Calculated properties

Pb<sub>6</sub>Se<sub>5</sub>Te (P-3m1) / HSEsol / theoretical E<sub>g</sub> (direct) 0.782 eV
ZnCaP(1 1 0) surface (C2/m), 7.4 Å thick film / PBEsol (remark: doubtful: the gap is so narrow that the bands may be crossed or inverted) / theoretical E<sub>g</sub> (direct) 0.190 eV
Na5InO4 (Pmmn), (010) surface, 11.4 Å film / HISS / theoretical E<sub>g</sub> (direct) 3.323 eV
ZnHg<sub>2</sub>MgTe<sub>4</sub> (R3m) / r2SCAN / theoretical E<sub>g</sub> (direct) 0.336 eV